First-principles data

Crystal  Symmetry  Method  Formation energy [eV/atom]
Y₂FeNiGe₄  Amm2  r2SCAN  -0.57